Crystal & Case & Theory & Remark & d_H-Li (new bond, product) [Å] \\
\hline
LiF(100) & ligand transfer F* + SiHCl(CH3)2 → H* + SiFCl(CH3)2, which hands H to a top Li atom (originally bonded to 5 F), 1.18 nm² cell & r2SCAN+rVV10 & a surface atom is also pulled from its site; the product has a lower form & 1.78 \\